Simulation summary

At the DFT-r2SCAN level, SrTaIr2Al in #119 shows a lattice constant a of 4.231 Å and a lattice constant c of 11.24 Å.
At the DFT-r2SCAN level, Cr3Co in #223 shows a lattice constant a of 4.459 Å, a density of 8.049 g/cm³, a mean distance to the nearest neighbour of 2.295 Å and a mean distance from Co to its 12 nearest neighbours of 2.493 Å.